FeCo₃ in No. 123, +1% (100) biaxial strain by PW91 => calculated energy gap 0.00 eV
TiTa₂NbCo₈ in No. 160 by DFT-LDA => calculated energy gap 0.00 eV
SnCdSSe in No. 160, at the lattice parameters of SnGeSSe by DFT-LDA => calculated energy gap 0.00 eV
ordered NbReS₁.₅Se₂.₅ in No. 156 by optB86b-vdW => calculated energy gap 0.00 eV